DFT results

According to r2SCAN+rVV10, an antiparallel bilayer of CdI2-type CaCl2 with its upper layer shifted 1/6 of the cell's long diagonal from AbC CbA stacking (sites lettered from the bottom, anions in capitals, AbC AcB is at 1/3) (remark: not checked against measurements) has an energy referenced to the AbC AcB stacking order of 45.56 meV per unit cell, a vdW gap d_vdW (atomic plane to atomic plane) of 3.427 Å and an electrostatic potential of the top vacuum region relative to the bottom one of -9.7 mV.